First-principles data

Formula, Case, Method, Remark, Shortest bond from adsorbate S to surface Hf [angstrom]
PhSH adsorbed on amorphous HfO2 with 6.7 OH per nm², "molecular adsorption, coverage 0.84 nm⁻²", r2SCAN+rVV10, "one small patch, and a learned potential made the glass", 3.03